- Ir4Pt2NiRhAl4 (I4mm): r²SCAN density ρ 14.49 g cm⁻³, average distance from each atom to its closest neighbor 2.545 Å, unit-cell parameter a 4.095 Å, c lattice constant 19.53 Å, avg. distance from Ni to its 13 NNs 2.725 Å, avg. distance from Rh to its 13 NNs 2.724 Å
- PdRh (#141): r²SCAN density ρ 12.18 g cm⁻³, average distance from each atom to its closest neighbor 2.721 Å, unit-cell parameter a 3.849 Å, c lattice constant 7.709 Å, average distance from the Pd site to its 12 nearest neighbors 2.723 Å
- CuGe2P3 (#44): r²SCAN density ρ 4.371 g cm⁻³, average distance from each atom to its closest neighbor 2.269 Å, unit-cell parameter a 3.782 Å, unit-cell parameter b 11.30 Å, c lattice constant 5.365 Å, average distance from the Ge site to its 4 nearest neighbors 2.348 Å [lab value: CuGe2P3 (phase not stated): density 4.318 g/cm³]
- GaAg5Ca (#119): r²SCAN density ρ 8.055 g cm⁻³, average distance from each atom to its closest neighbor 2.779 Å, unit-cell parameter a 7.088 Å, c lattice constant 5.327 Å, average distance from the Ga site to its 10 nearest neighbors 2.845 Å
- ErCu4Zn (F-43m): GGA-PBEsol density ρ 9.535 g cm⁻³, average distance from each atom to its closest neighbor 2.593 Å, unit-cell parameter a 6.974 Å, average distance from the Er site to its 16 nearest neighbors 2.925 Å
- Ga5InNPSb4 (#25): r²SCAN density ρ 5.603 g cm⁻³, average distance from each atom to its closest neighbor 2.344 Å, unit-cell parameter a 4.138 Å, unit-cell parameter b 12.34 Å, c lattice constant 5.778 Å, mean nearest-neighbour (NN) separation for indium 2.344 Å
- TiCr2 (Fd-3m), +3% biaxial strain in the (001) plane: r²SCAN density ρ 6.192 g cm⁻³, average distance from each atom to its closest neighbor 2.529 Å, shortest Cr nearest-neighbour distance 2.410 Å, distance from Cr to its farthest first-shell neighbor 2.485 Å, strain perpendicular to the (001) plane -3.315 %
- antiperovskite Sr3NSb (#221), -1% (001) biaxial strain: r²SCAN density ρ 4.800 g cm⁻³, average distance from each atom to its closest neighbor 2.792 Å, shortest Sb nearest-neighbour distance 3.636 Å, distance from Sb to its farthest first-shell neighbor 3.662 Å, strain perpendicular to the (001) plane 0.388 %
- Ag2CdGeS2Se2 (Fmm2): HSE density ρ 5.195 g cm⁻³, average distance from each atom to its closest neighbor 2.393 Å, unit-cell parameter a 8.040 Å, unit-cell parameter b 8.255 Å, c lattice constant 12.00 Å, average distance from the Ge site to its 4 nearest neighbors 2.303 Å
- Ga2In2NP2As (#25): r²SCAN density ρ 5.202 g cm⁻³, average distance from each atom to its closest neighbor 2.270 Å, unit-cell parameter a 3.854 Å, unit-cell parameter b 7.869 Å, c lattice constant 5.474 Å, mean nearest-neighbour (NN) separation for indium 2.184 Å
- CdNi4Sb (#12): r²SCAN density ρ 9.686 g cm⁻³, average distance from each atom to its closest neighbor 2.585 Å, unit-cell parameter a 4.465 Å, unit-cell parameter b 8.081 Å, c lattice constant 4.460 Å, conventional unit cell angle β 92.48 deg
- PdSrBr6 (#166): r²SCAN density ρ 4.070 g cm⁻³, average distance from each atom to its closest neighbor 2.572 Å, unit-cell parameter a 11.25 Å, c lattice constant 7.516 Å, first-shell ⟨d⟩ at the Br site 2.498 Å
- Ag2ZnSiS2TeSe (P1): HSE density ρ 5.039 g cm⁻³, average distance from each atom to its closest neighbor 2.344 Å, unit-cell parameter a 5.557 Å, unit-cell parameter b 5.545 Å, c lattice constant 7.296 Å, avg. distance from Te to its 4 NNs 2.687 Å
- In2AgLiS4 (#82): r²SCAN density ρ 4.134 g cm⁻³, average distance from each atom to its closest neighbor 2.470 Å, unit-cell parameter a 5.807 Å, c lattice constant 11.26 Å, average distance from the In site to its 4 nearest neighbors 2.477 Å
- Al2CuRh (#186): r²SCAN density ρ 6.412 g cm⁻³, average distance from each atom to its closest neighbor 2.485 Å, unit-cell parameter a 4.121 Å, c lattice constant 7.761 Å, average distance from the Rh site to its 11 nearest neighbors 2.611 Å
- Ga3Sc (#225): r²SCAN density ρ 5.795 g cm⁻³, average distance from each atom to its closest neighbor 2.870 Å, unit-cell parameter a 6.629 Å, average distance from the Ga site to its 8 nearest neighbors 2.870 Å
- YAuSe2 (R-3m): r²SCAN density ρ 6.072 g cm⁻³, average distance from each atom to its closest neighbor 2.517 Å, unit-cell parameter a 4.253 Å, c lattice constant 23.25 Å, average distance from the Se site to its 4 nearest neighbors 2.748 Å
- GaAl3SiO8 (#8): r²SCAN density ρ 4.001 g cm⁻³, average distance from each atom to its closest neighbor 1.767 Å, unit-cell parameter a 11.95 Å, unit-cell parameter b 2.880 Å, c lattice constant 9.108 Å, conventional unit cell angle β 125.7 deg
- WNbAs2P2 (Cm): r²SCAN density ρ 8.195 g cm⁻³, average distance from each atom to its closest neighbor 2.494 Å, unit-cell parameter a 8.945 Å, unit-cell parameter b 3.316 Å, c lattice constant 7.647 Å, conventional unit cell angle β 119.2 deg
- Pd2Au3 (#139): r²SCAN density ρ 16.26 g cm⁻³, average distance from each atom to its closest neighbor 2.824 Å, unit-cell parameter a 2.866 Å, c lattice constant 19.98 Å, average distance from the Pd site to its 12 nearest neighbors 2.840 Å
- Sr5S4Te (#87): r²SCAN density ρ 3.890 g cm⁻³, average distance from each atom to its closest neighbor 2.988 Å, unit-cell parameter a 9.762 Å, c lattice constant 6.217 Å, avg. distance from S to its 6 NNs 3.071 Å
- KSe (#187): r²SCAN density ρ 2.819 g cm⁻³, average distance from each atom to its closest neighbor 2.899 Å, unit-cell parameter a 5.218 Å, c lattice constant 5.898 Å, average distance from the K site to its 6 nearest neighbors 3.362 Å
- CdCN2 (#166): r²SCAN density ρ 4.755 g cm⁻³, average distance from each atom to its closest neighbor 1.517 Å, avg. distance from Cd to its 6 NNs 2.378 Å
- GaW2C (#8): r²SCAN density ρ 14.22 g cm⁻³, average distance from each atom to its closest neighbor 2.274 Å, avg. distance from Ga to its 12 NNs 2.876 Å